1. CsRbPd2Te4 (C222_1), temperature: 400: r²SCAN+rVV10 lattice thermal conductivity κ_L in the c direction at 400 K from the phonon BTE with the r2SCAN functional 0.28 W m-1 K-1